Co-Ni-Al compound CoNi2Al3 (P-3m1) / r2SCAN+rVV10 / DOS within ~0.2 eV of EF: 0.642 states/eV per atom
TiMoS2Te2 (P-6m2) / PBE+D3(BJ) / K0: 54 GPa
Cs4RbF5 (C2/m) / PET-MAD-S 1.6 (machine-learned potential) / cell volume per atom: 26 Å³/atom
cubic Mg2Ge / PBEsol+D3(BJ) / cell volume per atom: 21 Å³/atom
Zr4CN (Cmmm), (010) surface, film thickness 7.7 Å / optB86b-vdW (remark: doubtful: it includes the strain energy of another functional's geometry) / surface energy γ: 2.2 J/m²
Mo-Ni compound Mo3Ni (Pm-3m) / GGA-PBEsol / cell parameter a: 3.826 Å / density ρ: 10.28 g/cm³ / average distance from each atom to its closest neighbor: 2.705 Å / shortest nearest-neighbor distance: 2.705 Å
Zn4Sn2SiGeN8 (P1) / GGA-PBE / electron band mass: 0.16 m0
lead cadmium sulfide PbCdS2 (R-3m), (10-10) surface, film thickness 6.9 Å / PBE0@PBE / conduction band minimum below the vacuum level: 3.7 eV
AlGa3Sb2As2 (Fmm2) / GGA-PBE (remark: doubtful) / Debye temperature derived from elastic moduli: 257.6 K
Sn3PbO4, neutral Sn vacancy (site 2 of 2) in a sheet, 32-atom cell / HSE06@PBE (remark: doubtful) / ionization potential: 5.9 eV
tungsten molybdenum sulfide WMo2S6 (Cm), 2D form, 4L / PBE+D3(BJ) (remark: doubtful) / ionization potential: 5.0 eV
molybdenum sulfide MoS2, Cl(S) in a sheet, 1-in-24 replacement / GGA-PBEsol / substitutional energy: 1.3 eV
magnesium hafnium titanium oxide MgHfTiO5 (C2/m) / SevenNet-l3i5+D3(BJ) (machine-learned potential) / shear modulus (VRH average): 62.70 GPa / VRH Young's modulus: 165.9 GPa / Poisson's ratio (Hill): 0.323 / vL (polycrystal): 6.565 km s⁻¹ / isotropic aggregate VS: 3.359 km s⁻¹ / Debye temperature derived from elastic moduli: 484.7 K
Ba2Mn2OSe2F2 (I4/mmm), (100) surface, film thickness 8.5 Å / AM05 (remark: doubtful: it includes the strain energy of another functional's geometry) / surface energy γ: 0.7 J/m²
rocksalt InN, Sb(In), 1-in-16 replacement / GGA-PBEsol / DOS within ~0.4 eV of EF: 0.073 states/eV per atom
cadmium mercury telluride CdHgTe2 (P3m1), (11-20) surface, film thickness 6.9 Å / GGA-PBEsol / computed minimum vertical band gap: 1.405 eV